Cu4BrCl3 (P-43m) | PBEsol | longitudinal sound speed in the polycrystalline material: 3.997 km s⁻¹ | shear sound speed (polycrystalline): 1.536 km s⁻¹ | Debye temperature (elastic): 193.2 K
Zr8CN7 (Fm-3m) | PBE | formation energy: -1.7 eV per atom